- tetragonal Mg₂Ir₅AlB₂ (P4/mbm, No. 127), neutral point defect Cᵢ, 40 atoms/cell: r²SCAN+SOC DOS near E_F (about ±0.4 eV) 0.218 states/eV per atom
- monoclinic Hf₄TaSe₁₀ (C2/m, No. 12), neutral point defect Hᵢ, 30 atoms/cell: HISS DOS near E_F (about ±0.4 eV) 0.148 states/eV per atom
- Au8Cu (I4/mmm): r²SCAN+D3(BJ) DOS near E_F (about ±0.4 eV) 0.262 states/eV per atom
- tetragonal Ni₄Cu₃Zn (I4/mmm, No. 139): DFT (PBEsol) Hill shear modulus 59.19 GPa, E_VRH 161.0 GPa, elastic stiffness c11 341.2 GPa, elastic stiffness c12 51.67 GPa, elastic stiffness c13 183.2 GPa, elastic stiffness c33 210.8 GPa
- tetragonal LaAuAgGe₂ (100) surface (I4̄m2, No. 119), 4.4 Å thick layer: PET-MAD-S 1.6 (machine-learned potential) specific surface energy 1.04 J m⁻²
- trigonal Cd₆SSe₅ (101̄0) surface (P31m, No. 157), 19.2 Å thick layer: HSE12s computed energy gap 2.07 eV
- tetragonal Ru₂AuAl₃ (110) surface (P4/mmm, No. 123), 10.9 Å thick layer: DFT (r2SCAN) DOS near E_F (about ±0.2 eV) 0.282 states/eV per atom
- tetragonal Ca₄GeTe₅ (I4, No. 79): hybrid DFT (HSE06) median optical transition energy 4.739 eV